{"compound": "α-Al2O3", "space_group": "R-3c", "system": "N on O's site next to interstitial Cu, charge +2, spin 1, about C1 symmetry, nucleus: Al with 5 O at 1.83 to 1.99 Å and 1 N at 2.03 Å, 3.65 Å from the atom with the most spin", "method": "PBEsol on HSE06 geometries", "quadrupole coupling constant CQ(²⁷Al) [MHz]": -3.94, "atomic spin population (Voronoi partitioning) [electrons]": 0.012}
{"compound": "reaction Ru(C6H6)(tmm)* → Ru(tmm)* + C6H6* on Ru(0001) precovered with 7.5 CO per nm²", "system": "1.59 nm² cell, tmm: trimethylenemethane", "method": "harmonic transition-state theory on r2SCAN+rVV10//rev-vdW-DF2", "remark": "the same calculation in rev-vdW-DF2 missed its lab check on clean surfaces' barriers; any barrier to entering the layer is left out; DFT didn't follow the whole path; may be too fast, as any rise to the separated fragments isn't counted", "log10 of the reactive sticking probability at 300 °C, assuming no blocking by the layer": 0.0}
{"compound": "clean p(2×2)-reconstructed Ge(100) surface with asymmetric dimers", "system": "band of the umbrella of CH3 bonded to C (mixed with the wag of CH2 bonded to C and N; 4 modes per cell) at the reacting site after the step Hf(NEtMe)4 → Hf(NEtMe)3* + NEtMe*, 1.3 nm² supercell", "method": "PBEsol", "remark": "not checked against measurements; another conformer than in r2SCAN+rVV10; the product may have lower forms", "out-of-plane IR intensity per cell [km/mol]": 1.0}
{"compound": "amorphous mixed oxide of indium, gallium and zinc in the atomic proportions 5:1:6", "system": "H atom (neighbours Zn at 1.65 Å (which has 3 O), In at 1.88 Å (5 O); nearest O at 2.44 and 2.66 Å) at an O vacancy with one H 2.7 Å away (charge 0; as H on metal; the missing O was bonded to 1 In and 3 Zn; the metals nearest to the vacant site are Zn at 1.9 Å, Zn at 2.0 Å, In at 2.2 Å, Zn at 2.2 Å and Zn at 3.1 Å)", "method": "LAK on r2SCAN geometries", "remark": "not checked against measurements; a learned potential made the glass; it may ionize in a larger cell; this form is never the stable one in HSE06", "isotropic ¹H HFCC [MHz]": 24.5, "¹H A-tensor principal value (smallest by absolute value) [MHz]": 22.5, "principal hyperfine parameter Aii of ¹H (second largest in magnitude) [MHz]": 23.1, "principal ¹H hyperfine coupling constant of greatest magnitude [MHz]": 27.9}
{"compound": "Mo((CH3)3CN)2Cl2* → Mo(CH3C(CH2)(CH3)N)((CH3)3CN)Cl2* + H* on Mo(110) with 14.3 Zn nm⁻² preadsorbed", "system": "1.75 nm² surface supercell", "method": "harmonic transition-state theory on rev-vdW-DF2", "remark": "this method missed its lab check on clean surfaces' barriers; may be too fast, as any rise to the separated fragments isn't counted", "log10 of the reactive sticking coefficient at 300 °C": -8.5}
{"compound": "single O atom inserted into amorphous Ru46W28N26", "system": "in one cell, at the most stable site, with nearby atoms W 2.00, Ru 2.07, W 2.07, W 2.21 Å away, without zero-point energy", "method": "RPBE on rescaled r2SCAN geometries", "remark": "not checked against measurements; the glass itself settled at a site, which makes this unsure; a most stable site has a host atom moved to another place, and a lower one may have been missed; a learned potential made the glass", "solution energy Es per dissolved atom at the energetically preferred site, from O2 gas (spin S = 1) [eV]": -1.73}
{"compound": "potassium in place of an ruthenium atom in amorphous Ru50Ti50", "system": "mean value over the sites sampled", "method": "r2SCAN", "remark": "a learned potential made the glass", "QTAIM charge of K [e]": 0.46, "volume assigned to potassium by Bader partitioning of the charge density [Å3]": 14.2, "magnetic moment of K [Bohr magnetons]": 0, "shortest K–X distance (X = any atom) [Å]": 2.59}
{"compound": "a-Al2O3/a-InGaZn4O7 stack", "system": "Zn atom (bonded to 4 O at 1.90 to 2.03 Å; 2.9 Å from the defect's centre; 5.3 Å into the amorphous InGaZn4O7 from the other interface) at interstitial H (charge +1; 6.9 Å into the amorphous InGaZn4O7 from the interface) in a stack", "method": "PBEsol ΔSCF on HSE06 geometries", "remark": "atoms' shifts narrowly missed their lab check; one small model of the interface; atoms move off their sites", "ΔEB(Zn 2p) referenced to the average line position inside the a-InGaZn4O7 layer without the defect [eV]": 0.54, "initial-state contribution to the Zn 2p core-level shift relative to the mean line position inside defect-free amorphous InGaZn4O7 [eV]": 0.61, "Zn 2p binding energy shift arising from final-state effects, relative to the average line inside the amorphous InGaZn4O7 in the absence of the defect [eV]": -0.07}
{"compound": "4H-SiC", "system": "Si-site Cd, 4H crystal, hexagonal (h) silicon lattice site, Q = +1, electron spin 3/2, roughly C3v defect geometry", "method": "PBEsol on HSE06 geometries", "total carbon spin population [electrons]": 2.55, "total cadmium spin population [electrons]": 0.21, "total silicon spin population [electrons]": 0.24}
{"compound": "glassy La2Si2O7", "system": "reaction Si-O + H2 → Si-H + H-O of one molecule with one Si-O bond, for a representative 1.61 Å bond between the Si under attack (bound to 4 O) and the leaving-group O (bound to 1 Si and 2 La, at 100° and 143° to the bond)", "method": "transition-state theory on r2SCAN+rVV10", "remark": "not checked against measurements; a learned potential made the glass; the search is unsure in glasses with a metal; the attacked bond doesn't fully break; no tunnelling or back reaction", "log10 of the reaction rate per bond in s⁻¹ at 400 °C, in equilibrium with the gas at 1 bar": -12.2, "log10 of the reaction rate per bond in s⁻¹ at 900 °C, in equilibrium with the gas at 1 bar": -4.3}
{"compound": "amorphous gallium zinc oxide with an atomic Ga:Zn ratio of 2:1", "system": "O atom (bonded to 1 Ga and 2 Zn; 3.78 Å from the defect) at an O vacancy (charge 0; the missing O was bonded to 2 Ga and 1 Zn; nearest metals Ga at 1.5 Å, Ga at 1.6 Å, Zn at 3.3 Å, Ga at 3.3 Å and Ga at 3.5 Å)", "method": "LAK on r2SCAN geometries", "remark": "such values missed their lab check; a learned potential made the glass; the sign means little, as η is near 1", "nuclear quadrupole coupling constant C_Q of ¹⁷O [MHz]": -4.09}
{"compound": "Zn(C2H5)(NH2) + NH3 → Zn(NH2)2 + C2H6 (gas-phase protonolysis)", "method": "PW6B95-D3(BJ)//ωB97X-D3(BJ)", "ΔH_rxn at 298 K [kJ/mol]": -41.3}